According to DFT (r2SCAN), Tl₂B₄O₇ (P1̄) has a hole effective mass m_h* at 20° from [100] of 2.0 mₑ, an effective mass of holes at 16° to the ab-plane normal of 2.5 mₑ and a hole effective mass at 12° from the b axis of 8.5 mₑ.
At the r2SCAN+rVV10 level, CsTaOCl₄ (C2) shows a hole effective mass m_h* at 3° from [100] of 1.2 mₑ, an effective mass of holes at 3° to the ab-plane normal of 3.6 mₑ and a m*_h,b of 4.9 mₑ.
According to r2SCAN+U, KLiVF₆ (C2) has a hole effective mass along a of 15 mₑ.
According to r2SCAN+rVV10, SrCaMgSbP (Cmc2₁) has a hole effective mass along a of 0.25 mₑ, a m_h* (∥ c) of 2.2 mₑ and a m*_h,b of 4.6 mₑ.
At the DFT (r2SCAN) level, KTlIrF₆ (P3̄1c) shows an effective hole mass parallel to the ab plane of 10 mₑ and a m_h* (∥ c) of 20 mₑ.
According to DFT (r2SCAN), YAcPuO₆ (P3̄1c) has an effective hole mass parallel to the ab plane of 9.7 mₑ and a m_h* (∥ c) of 10 mₑ.
According to r2SCAN+rVV10, Ba₅O₄(OH)₂ (P3̄m1) has an effective hole mass parallel to the ab plane of 2.4 mₑ.
At the r2SCAN+rVV10 level, aminophenazone (C₁₃H₁₇N₃O) (P2₁) shows a hole mass 12° off the bc-plane normal of 8.0 mₑ, a m*_h,b of 8.4 mₑ and an effective mass of holes at 12° to the c-axis of 27 mₑ.
According to r2SCAN+U, Li₂FeV(P₂O₇)₂ (P1) has a hole effective mass m_h* at 5° from [100] of 4.9 mₑ and a m*_h (11° off [11̄1̄]) of 22 mₑ.
At the DFT (r2SCAN) level, CuCdF₄ (I4/mcm) shows an effective hole mass parallel to the ab plane of 25 mₑ.
According to DFT (r2SCAN), ordered CuTe₀.₅S₁.₅ (Cc) has a m*_h,b of 1.1 mₑ, a m*_h (18° off [101̄]) of 1.2 mₑ and a m*_h (10° off [101]) of 3.2 mₑ.
At the DFT (r2SCAN) level, PbYIO₆ (P3̄1c) shows an effective hole mass parallel to the ab plane of 0.79 mₑ and a m_h* (∥ c) of 0.60 mₑ.
At the DFT (r2SCAN) level, BaGa2O4 (C2) shows a hole effective mass m_h* at 4° from [100] of 5.8 mₑ, an effective mass of holes at 4° to the ab-plane normal of 15 mₑ and a m*_h,b of 27 mₑ.
At the r2SCAN+rVV10 level, Rb2SiTeSe2 (C2/m) shows a m*_h,b of 0.83 mₑ, an effective mass of holes at 12° to the c-axis of 1.1 mₑ and a hole mass 12° off the bc-plane normal of 2.4 mₑ.
At the r2SCAN+rVV10 level, magnesium indium telluride (MgIn₂Te₄) (I4̄) shows an effective hole mass parallel to the ab plane of 0.72 mₑ and a m_h* (∥ c) of 0.78 mₑ.
At the r2SCAN+rVV10 level, SrSc₂Te₄ (Cmcm) shows a m_h* (∥ c) of 0.28 mₑ, a m*_h,b of 0.65 mₑ and a hole effective mass along a of 1.0 mₑ.